Calculated properties

MgCd6ZnS8 (P-42m), neutral S vacancy (next to 3 Cd and 1 Mg), 32-atom cell, from the pure elements; r2SCAN+D4 (remark: doubtful: it includes the strain energy of another functional's geometry); defect formation energy 3.3 eV
USiS (P4/nmm), neutral sulfur vacancy defect, 24-atom cell, from the pure elements; PET-OMat-S (machine-learned potential); defect formation energy 4.3 eV
ZrCu2Ga (P63/mmc); hybrid DFT (HSE06) (remark: doubtful: it includes the strain energy of another functional's geometry); formation energy per atom -0.4 eV/atom
Cu4In3Sn (Pmm2), mercury-for-indium substitution (site 2 of 3), 1 in 12; r2SCAN+SOC; electronic DOS in a window of about ±0.4 eV centered on the Fermi energy 0.299 states/eV per atom
Cs2NaLiGe2F12 (C2); PET-MAD-S 1.6+D3(BJ) (machine-learned potential); Hill shear modulus 11.27 GPa; modulus of elasticity (Hill average) 29.85 GPa; maximum phonon frequency at Γ (simulation cell) 608.6 1/cm; E_mix (ref. CsLiGeF6 and CsNaGeF6, both P312) 2.456 meV/atom; Poisson's ratio (Hill) 0.325; longitudinal sound velocity v_l (polycrystalline) 3.501 km/s
(100) CdHgZnS3 surface (P21), 18.1 Å film; HISS; calculated smallest direct gap 2.608 eV
CuGeO3, Cr substituting for Cu in a sheet, 1 in 6; r2SCAN+rVV10 (remark: doubtful: differences from other cells or methods may come from unequal k-meshes, smearings or other settings); maximum local spin moment 2.513 μ_B
AlBiO4 (Cmmm), (100) surface, 6.5 Å film; DFT-PBEsol (remark: doubtful: the gap is so narrow that the bands may be crossed or inverted); calculated smallest direct gap 0.196 eV
Mg5AgZn2 (I4/mcm); DFT-PBEsol; incompressibility 51 GPa
ordered CuIn0.5Al0.5Te2 (I-42m); WC (remark: doubtful: the gap is so narrow that the bands may be inverted); directional harmonic mean hole mass ⟨1/m_h*⟩⁻¹ 0.135 m_e
LaCuCoP2 (I-4m2); DFT-PBEsol; incompressibility 78 GPa
Pt7Cu2 (P-31m), gold-for-copper substitution, 1 in 6; DFT-PBEsol; electronic DOS in a window of about ±0.4 eV centered on the Fermi energy 1.117 states/eV per atom
VB3 (C2/m); DFT (r2SCAN); a-axis lattice constant 7.587 angstrom; lattice constant b 2.941 angstrom; unit-cell parameter c 5.890 angstrom
Na3NbS2Se2 (Fmm2), Sb substituting for Se, 1 in 8; DFT-PBEsol; calculated widest DOS gap near the Fermi level E_F 0.861 eV; calculated ε(lowest unoccupied) − ε(highest occupied) 0.000 eV
YPd7Si2 (I4/mmm), neutral oxygen interstitial, 30-atom cell; DFT (r2SCAN); electronic DOS in a window of about ±0.4 eV centered on the Fermi energy 0.275 states/eV per atom
Sr2Mg5In3 (P-4m2), neutral Sr interstitial, 30-atom cell; DFT (r2SCAN); greatest distance moved by any host atom 3.658 angstrom